* silicon (100)-(2×1) with a single chlorine on each dimer atom, etch step (*Si)SiCl3 + *Si-Cl → *Si-*Si + SiCl4(g), where the two that stay were already bonded before the step (SiCl4 leaving, with a neighbour's Cl; once the site has reacted with 2 HCl), 1.18 nm² surface cell: HSE06-D3(BJ)//r²SCAN+rVV10 with a ωB97M-V cluster correction (remark: r2SCAN+rVV10 missed its lab check on desorption; includes the strain of a crowded layer) E_rxn to the isolated products 1.26 eV, energy change on desorption of the gaseous product 0.47 eV
* β-gallium oxide, Be at the Ga position, at the 4i position with 4 O nearest neighbours, average bond length 1.85 Å, with elemental reservoirs: HSE06 (remark: not checked against measurements) defect formation energy ΔHD,q (q = -1, EF = EV) 2.31 eV
* Lu2 Pb1 Pd2 [P4/mbm, No. 127], r2SCAN-optimized geometry: PBEsol + Boltzmann transport with a constant mean free path (remark: the same calculation in r2SCAN missed its lab check) ordinary RH (B ∥ a, B → 0, 295 K) 0.336 ×10⁻¹⁰ m³/C, RH (ordinary, B → 0, B ∥ c, T = 295 K, negative if electron-like) 0.449 ×10⁻¹⁰ m³/C, orientationally averaged weak-field ordinary Hall coefficient at 295 K 0.373 ×10⁻¹⁰ m³/C
* monoclinic hafnium oxide [P21/c, No. 14], H interstitial defect, q = +1: r2SCAN minimum principal value of the onsite force-constant tensor Φii of the hydrogen atom 2.1 eV/Å², H self-force constant in the principal direction of intermediate stiffness 3.2 eV/Å², on-site IFC of H (stiffest axis) 42.6 eV/Å²
* TiNI3* → TiI3* + N* on TiN(100) (N/Ti-terminated): RPBE//rev-vdW-DF2 activation energy from the adsorbed reactant 3.03 eV
* the gas-phase dissociative electron attachment e⁻ + YI2(OH) → YI2 + OH⁻: CCSD(T)//ωB97X-D3(BJ) (remark: not checked against measurements) thermodynamic threshold energy at 0 K 3.92 eV
* Ni(HS)(H2O)5⁺ (aq), octahedral, triplet; ligand, in any protonation state: sulfide: B3LYP-D4/C-PCM with no outer waters bond length from Ni to HS 2.379 Å, shortest bond distance between nickel and an aqua ligand 2.113 angstrom, max. nickel–water bond length r(Ni–Ow) 2.144 angstrom
* single gas-phase pair of neutral Br and Pb atoms, lowest-energy spin-unrestricted solution found: scalar-relativistic Hartree-Fock (remark: unlike r2SCAN's) 2M_S at R = 0.4 Å 5
* Sc-doped monoclinic ZrO2 (P21/c) with Sc on 6.25% of cation sites and charge-compensating vacancies on 1.56% of O sites, in-plane lattice fixed to the polar phase's (001) plane at +1% biaxial strain, most stable orientation of this phase, one Zr30Sc2O63 special quasirandom structure: r2SCAN (remark: not checked against measurements) energy referenced to the polar Pca21 film -46.1 meV per formula unit
* gas-phase ion-pair formation e⁻ + Mn(iPr-amd) → Mn⁺ + iPr-amd⁻ + e⁻, iPr-amd: N,N'-diisopropylacetamidinato: r²SCAN-D4//ωB97X-D3(BJ) (remark: not checked against measurements) thermodynamic threshold energy at 0 K 8.32 eV
* clean Ru(0001), reaction HfCp(OMe)3 → Hf(C5H5)(OMe)2* + OMe* (HfCp(OMe)3 = (cyclopentadienyl)trimethoxohafnium) at a full inhibitor layer of (dimethylamino)trimethylsilane (bound by SiMe3(NMe2) → SiC5H14N* + ½ H2; 1.9 per nm²), lateral cell area 1.57 nm², under 10 Pa of gas: transition-state theory on rev-vdW-DF2//r²SCAN+rVV10 (remark: not checked against measurements; from a constrained structure, not a true saddle; the inhibitors move aside, over an unknown barrier; with estimated vibrations) log k (base 10, k in s⁻¹) for the surface reaction from the adsorbed state at 250 °C 7.1
* NH2/OH/NH-terminated amorphous Si2N2O (1.7, 3.4 and 3.4 groups/nm², respectively), methylsilane adsorbed, 1.18 nm² supercell: r²SCAN+rVV10 (remark: one patch of a glass that a learned potential made; the slab has a lower form) adsorption-induced dipole moment per cell, positive if its positive end points away from the surface 0.00 e Å, ΔZPE for adsorption 0.03 eV, entropy change upon adsorption within the harmonic approximation, T = 250 °C, p = 1 bar -129 J/(mol K)
* Nb (niobium) [Im-3m, No. 229], substitutional Cr: PBEsol (remark: it's magnetic in only some functionals) on-site magnetic moment of the Cr point defect, component along the net moment of the supercell 0.00 μB
* clean (001) face of TiSi2 in the C54 structure, C atom (in C8H24N4Ta; bonded to 3 H and N, and to Ti of the surface) of reacted Ta(NMe2)5 (split into C8H24N4Ta (on Si and Ti) and C2H6N (on Ti)), adsorption density 0.64 nm⁻²: r²SCAN+rVV10 (remark: the thin slab distorts; the surface is metastable, as it has a lower form; other products may be lower) minimum C–H bond length 1.10 angstrom, longest C-H bond distance 1.12 angstrom, d_C-N 1.44 angstrom, carbon–titanium bond distance to the surface 2.64 angstrom, height above the topmost non-hydrogen atom of the adsorbate-free surface 2.5 angstrom
* CsCl-type RuSi(110) with one adsorbed O atom per cell, 96 Å² surface cell: PBEsol + Boltzmann transport (remark: the same calculation in r2SCAN missed its lab check on pure metals; a wider cell would probably scatter more) 1 - p (0 for a specular surface) 0.358, resistivity increase due to surface scattering times film thickness, per surface, for thick films, averaged over the direction of current flow 11.12 μΩ cm nm, excess resistivity × film thickness per surface, thick-film limit, for current flow along [001] 5.44 μΩ cm nm, excess resistivity × film thickness per surface, thick-film limit, for current flow along [1-10] 16.79 μΩ cm nm, diffuse-scattering cross-section of a single defect 9.8 Å², rise in ρd above the clean-surface value, normalised to one defect per nm² 3.03 μΩ cm nm
* amorphous In-Ga-Zn-O (In:Ga:Zn = 1:3:6), O vacancy (charge +1; the missing O was bonded to 4 Zn; nearest metals Zn at 1.8 Å, Zn at 2.1 Å, Zn at 2.7 Å, Zn at 2.8 Å and Ga at 3.5 Å): HSE06 on r²SCAN geometries (remark: not checked against measurements; a learned potential made the glass; this form is never the stable one in HSE06) second-moment width √M2 of the full In, Ga and H ESR hyperfine envelope 11.6 mT, standard deviation of the full EPR spectrum due to In, Ga and H hyperfine splittings excluding the largest-contributing nucleus 4.9 mT, effective fraction of the ~150-atom cell over which the spin is delocalised (participation ratio) 0.044
* the aqueous cleavage of the In-O bond of In(OH)2(H2O)-OIn(OH)2(H2O) (a cluster model of In2O3) by Cl⁻, 3 further explicit waters, etchant at 1 mol/L, a path on which the metal first binds the new group: ωB97M-V/SMD//B3LYP-D4 (remark: this method missed its lab check; the metal has fewer neighbors than in many solids, so may react far more easily than its film; the metal may hold too few waters; ωB97M-V's barriers on metals are below measured ones; forms with a further bridge, which can be much lower, were left out) overall free-energy barrier ΔG‡ (25 °C, largest climb from the reactants or any earlier minimum) 47.9 kJ/mol, per-bond log10 TST rate (rate in s⁻¹) for 1 M etchant at T = 25 °C 4.4
* Rh(CH2CHCH2)3 adsorbed on Rh(211): detailed balance with unit sticking on r²SCAN+rVV10//rev-vdW-DF2 (remark: the same calculation in rev-vdW-DF2 missed its lab check on binding energies; some starts fell apart, so it may be short-lived; the slab's lower magnetic state isn't used) log10 k_des(200 °C) in s⁻¹ -35.8, log10 k_des(300 °C) in s⁻¹ -26.4, log10 k_des(400 °C) in s⁻¹ -19.9
* amorphous InGaZnO4 of low density (5.24 g/cm³), O atom (bonded to 1 In and 2 Ga at 1.87 to 2.20 Å), defect-free, quenched sample 8: r²SCAN with semicore states (remark: such values missed their lab check; a learned potential made the glass) ¹⁷O quadrupolar coupling constant C_Q 6.37 MHz
* gaseous Ga(dmae), name: (2-dimethylaminoethoxo)gallium: binary-encounter-Bethe (BEB) theory on Hartree-Fock orbitals with an ωB97M-V threshold (remark: not checked against measurements) total electron ionization cross section at 8 eV 0.00741 Å², total electron ionization cross section at 10 eV 0.526 Å², total electron ionization cross section at 12 eV 1.16 Å², total electron ionization cross section at 15 eV 2.51 Å², total electron ionization cross section at 20 eV 5.69 Å², total electron ionization cross section at 30 eV 10.8 Å²
* the gas-phase reaction Ge(OEt)4 → Ge(OEt)3 + OEt: ωB97M-V//PBE0-D3(BJ) (remark: not checked against measurements) ΔH_diss(298 K) of the bond 379.2 kJ/mol, reaction Gibbs free energy at 298 K and 1 bar 313 kJ/mol, reaction Gibbs free energy at 500 K and 1 bar 268 kJ/mol, reaction Gibbs free energy at 700 K and 1 bar 222 kJ/mol
* amorphous Al2O3 with 7.2 OH per nm², carrying the product of Mo(cht)(CO)3 → Mo(cht)(CO)2* + CO, H2 adsorbed, 1.11 nm² supercell: r²SCAN+rVV10 (remark: not checked against measurements; one patch of a glass that a learned potential made; the slab has a lower form) molecular ΔE_ads (negative for binding) -0.14 eV
* vacuum-separated Hf0.5Zr0.5O2 (112) slab containing 8 cation planes and constructed from the tetragonal structure (space group P42/nmc), indexed with a = 3.6 Å, b = 3.6 Å, c = 5.2 Å, alternating Hf/Zr layers, coverage of 4 H2O per 37 Å² surface cell on each side: r²SCAN on r²SCAN+rVV10 geometries (remark: not checked against measurements) bulk energy difference ΔE, parent phase minus monoclinic (P21/c) phase 114.1 meV per cation
* gas-phase dissociation c-C5H10 → C5H9 (SMILES [CH]1CCCC1) + H, parent molecule: cyclopentane: B2GP-PLYP-D3(BJ)//ωB97X-D3(BJ) (remark: not checked against measurements) bond dissociation energy at 0 K 3.98 eV
* amorphous SiO2 with 2.1 OSiMe3 and 2.1 OH per nm², etch step (*O)3Si(OSi(CH3)3) + HCl(g) → (*O)2SiCl(OSi(CH3)3) + *OH (HCl breaking the Si-O back bond), at the Si that starts bonded to O at 1.59, O at 1.61, O at 1.65 and O at 1.65 Å, whose 1.65 Å bond breaks, 1.45 nm² cell: transition-state theory on HSE06-D3(BJ)//r²SCAN+rVV10 with a CCSD(T) cluster correction (remark: r2SCAN+rVV10 missed its lab check on barriers; one patch of a glass that a learned potential made; one site of one small amorphous model) log10 of the forward rate per vacant site (s⁻¹) from the gas at a reactant partial pressure of 1 Torr and 25 °C -24.0, log10 of the forward rate per vacant site (s⁻¹) from the gas at a reactant partial pressure of 1 Torr and 250 °C -12.6, log10 of the forward rate per vacant site (s⁻¹) from the gas at a reactant partial pressure of 1 Torr and 600 °C -6.5, log10 of the elementary-step rate constant in s⁻¹ from the adsorbed state at T = 25 °C -19.5, log10 of the elementary-step rate constant in s⁻¹ from the adsorbed state at T = 250 °C -6.0, log10 of the elementary-step rate constant in s⁻¹ from the adsorbed state at T = 600 °C 1.2
* amorphous gallium zinc oxide with an atomic Ga:Zn ratio of 1:1, Zn atom (bonded to 4 O; 3.47 Å from the defect) at interstitial H (charge -1; as a hydroxyl; nearest metals Ga at 2.3 Å, Zn at 2.5 Å, Zn at 2.8 Å, Zn at 2.9 Å and Zn at 3.0 Å): HSE06 on r²SCAN geometries (remark: such values missed their lab check; a learned potential made the glass; metals trap two of the electrons, and in HSE06 such forms are almost never as stable as charge +1; includes a lasting rearrangement of the glass) ⁶⁷Zn quadrupolar coupling constant C_Q -33.1 MHz
* ZnO (zinc oxide) [P63mc, No. 186], 1/3[1-100](0001) slip, glide-set slip: PBEsol on r²SCAN geometries (remark: not checked against measurements) unstable SFE with out-of-plane relaxation only 953 mJ/m², γ-surface energy at the full slip vector, atoms relaxed only perpendicular to the slip plane 54.6 mJ/m²
* wurtzite AlN alloyed with Lu at 8.33% of the cation sites, (0001) film under 0% biaxial strain, one quasirandom Al44Lu4N48 supercell, lowest of the unconstrained polarization-reversal paths found, 48 f.u. reversed: r2SCAN (remark: not checked against measurements) polarisation switching barrier 75.0 meV per formula unit
* β-Si3N4(0001) with 6.0 F and 6.0 NH per nm², recoil ejection of NH from the surface, kick 50° from the outward normal at a random open azimuth to the group NH as a whole, which has 2 N-Si bonds to the surface and whose N lies 1.32 Å below the highest atom, 1.50 nm² cell at 0 K, one trajectory after a recoil of 11.63 eV: r²SCAN molecular dynamics increase in potential energy at t = 106.51 fs 8.65 eV
* Pd (palladium) [Fm-3m, No. 225], diffusion of interstitial C, highest saddle point along the three-dimensional migration path, C with 4 Pd in its first coordination shell: r2SCAN (remark: run without spin, though r2SCAN would give the crystal moments) QTAIM atomic charge q(C) -0.26 e, Bader atomic volume of carbon 7.2 Å³
* gas-phase DI channel e⁻ + CF2BrI → 2e⁻ + CF2I⁺ + Br: PBE0-D3(BJ)//ωB97X-D3(BJ) thermodynamic threshold energy at 0 K 10.76 eV
* monoclinic (P21/c) Hf0.5Zr0.5O2 with Y on 6.25% of the cation sites and Ta on 6.25% of the cation sites, clamped to the polar phase's (001) plane at 0% biaxial strain, in its own lowest orientation, one quasi-random Hf14Zr14Y2Ta2O64 cell: PBEsol (remark: not checked against measurements) mean static relative permittivity at constant strain 19.9, zero-frequency out-of-plane permittivity, strain-clamped, with the long axis along the film normal and an in-plane twofold axis 16.4, mean electronic dielectric constant 5.17, lowest principal low-frequency permittivity at constant strain, electronic plus ionic 16.1, ε2^S (static, ε1^S ≤ ε2^S ≤ ε3^S, principal values) 21.3, maximum principal value of the clamped static dielectric tensor (constant strain) 22.2